DFT results

[B3LYP-D4/C-PCM] third transition state in the aqueous oxidation of the Si-Si bond of Si(OH)3-SiH(SiH3)2 (a cluster model of silicon) by H2O2, 3 further explicit waters, etchant at 1 mol/L, multistep oxidation; at this point: Si-O forms, Si-Si breaks, O-O breaks and 2 H transfers: Si-Si distance (bond to the leaving group) = 2.462 Å, magnitude of the imaginary frequency = 459 cm-1
[GGA-PBEsol] polar orthorhombic HfO2 (space group Pca2_1) with 3.12% of the cations replaced by Ba and 3.12% by Mo, at zero stress, single quasirandom Hf30BaMoO64 supercell without domain walls, tensor axes: 1 long axis, 3 along P (P = 0 in fluorite) (remark: not checked against measurements): elastic constant C11 = 318 GPa, elastic constant C22 = 367 GPa, elastic constant C33 = 349 GPa, elastic constant C23 = 128 GPa, elastic constant C13 = 96 GPa, elastic constant C12 = 129 GPa
[harmonic transition-state theory on optB88-vdW//rev-vdW-DF2] elementary step CH3CCHC(CH3)O* + * → CH3CCHCCH3* + O* on Ni2Al3(10-11) with Al termination (remark: the same calculation in rev-vdW-DF2 missed its lab check on barriers): log10 of the forward rate constant in s⁻¹ (200 °C) = 11.0, log10 of the forward rate constant in s⁻¹ (300 °C) = 11.4, log10 of the forward rate constant in s⁻¹ (400 °C) = 11.6, log10 of the backward rate constant in s⁻¹ (300 °C, per site at unit coverages) = -3.5
[r²SCAN] Ir (Fm-3m), cleavage through a sheet of Au on Ir sites in the (111) plane, 3.91 Au per nm² or 1 per 4 primitive cells of the plane, neutral cell, cut between atomic planes 2.22 Å apart: traction (at a rigid opening of 0.25 Å) = 31.2 GPa, traction (at a rigid opening of 0.45 Å) = 35.7 GPa, traction (at a rigid opening of 0.65 Å) = 32.7 GPa, traction (at a rigid opening of 0.9 Å) = 25.5 GPa, traction (at a rigid opening of 1.4 Å) = 13.0 GPa, traction (at a rigid opening of 2.2 Å) = 3.90 GPa
[rev-vdW-DF2] bilayer of GaSe-type GaInS2 (S-Ga-In-S from the bottom) on SnSe2 midway between AbC AccA and AbC BaaB stacking, sites labeled bottom to top, uppercase for anions and lowercase for cations, strained to the same lattice parameter (remark: not checked against measurements; sensitive to the choice of valence shells): energy relative to AbC AccA stacking = 14.57 meV per unit cell, interlayer spacing between the facing atomic planes = 3.193 Å
[r²SCAN] IrO2 (iridium oxide) (P42/mnm), Ga_i (remark: not checked against measurements): solution energy (against bulk Ga) = 1.84 eV
[HSE06 ΔSCF on r2SCAN geometries] hexagonal GeO2, N_O-N_O pair, charge 0, atom: O with 2 Ge at 1.77 Å, 2.4 Å from the defect (remark: such values missed their lab check): core-level O 1s binding-energy shift (relative to the perfect crystal) = 0.15 eV
[DFT-LDA] rutile TiO2 with 4 V for Ti and 1 Ti vacancy in 16 formula units, lowest arrangement found, stress-free, space group C2, the ideal rutile cell's axes a ≤ b (remark: not checked against measurements): lattice constant a = 4.533 Å, lattice constant b = 4.533 Å, lattice constant c = 2.901 Å, volume per formula unit = 29.81 Å³, largest deviation of a cell angle from 90° = 0.3 degrees
[r2SCAN+rVV10 on rev-vdW-DF2 geometries] unpassivated (001) face of β-Mo2N, ordered monolayer of the carboxylic acid C13H26O2 (R-COOH → RCOO* + ½ H2, R = dodecyl) (remark: not checked against measurements; r2SCAN+rVV10's magnetism here may be an artefact; the uncoated surface has a lower, rebuilt form; a small difference, which magnifies errors): reaction energy per added molecule (on going from 3.69 to 5.54 per nm², negative if favourable) = -3.8 eV
[HSE06 ΔSCF on r2SCAN+rVV10 geometries] surface-hydroxylated m-HfO2(001) (7.6 OH_br/nm²), C atom (bonded to O and 2 C; one of 2 alike) of intact adsorbed acetylacetone (enol), coverage 0.95 × 10¹⁴ cm⁻² (remark: its lab check passed, but had no case like this; at best metastable, as a reacted form is lower; less sure, as electrons probably drifted into a level that the hole pulls down): core-level C 1s binding energy (from the vacuum level of the adsorbate-free surface, calibrated to one measured line) = 292.78 eV
[HSE] O vacancy with added NH near the interface of Al2O3 on Al0.25Ga0.75N(0001), Al2O3/Al0.25Ga0.75N interface #1 (Ga-polar, (0001)), 0.8 Å on the amorphous Al2O3 side (remark: one site in one model): net spin moment (charge state 0) = 0.00 μB
[HSE06-D3(BJ)//r2SCAN+rVV10] Si(110) surface with its remaining dangling bonds terminated by H, reaction Si3H8(g) → SiH(SiH3)2* + H* (dissociative adsorption) at two top atoms that face each other across a trough (bare Si and bare Si), 1.25 nm² slab cell (remark: not checked against measurements): adsorption energy before reaction (negative if bound) = -0.61 eV, reaction energy (from the separated reactants to the product) = -2.84 eV
[harmonic transition-state theory on r2SCAN+rVV10//rev-vdW-DF2] the reaction SiH2N(CH3)2* → SiHN(CH3)2* + H* on Si-terminated HfSi(210) (axes b < c < a) (remark: the same calculation in rev-vdW-DF2 missed its lab check on barriers): log10 of the forward rate constant in s⁻¹ (200 °C) = 10.3, log10 of the forward rate constant in s⁻¹ (300 °C) = 10.8, log10 of the forward rate constant in s⁻¹ (400 °C) = 11.2, log10 of the backward rate constant in s⁻¹ (300 °C, per site at unit coverages) = 11.2
[r2SCAN+rVV10] defective α-AlF3(01-12) surface with one AlF3 added as an ad-unit, ligand transfer F* + CCl4 → Cl* + CFCl3, which hands Cl to the added Al atom (originally bonded to 5 F), lateral cell area of 1.92 nm² (remark: not checked against measurements): adsorption energy before reaction (negative if bound) = -0.73 eV, reaction energy (from the separated reactants to the separated products) = 0.05 eV, reaction energy (from the separated reactants to the adsorbed products, before desorption) = 0.64 eV
[GGA-PBEsol] lone Mn ad-atom directly on InAs(110), with no layer in between (remark: the same calculation in r2SCAN+rVV10 missed its lab check on metal adatoms; the adatom is metastable, as it's lower once it enters or rearranges the surface): adsorption energy from the free atom (negative if bound) = -2.659 eV
[r2SCAN ΔSCF on r2SCAN+rVV10 geometries] bare (0001) face of beta-Si3N4, Co atom (bonded to 7 C, and to Si of the surface) of intact adsorbed CoCp(CO)2, coverage 0.67 × 10¹⁴ cm⁻² (remark: its lab check passed, but had no case like this; the surface is metastable, as it has a lower form; its calibration, in a metal, may not carry over; less sure for a transition metal in a compound): core-level Co 2p3/2 binding energy (from the vacuum level of the adsorbate-free surface, calibrated to one measured line) = 785.96 eV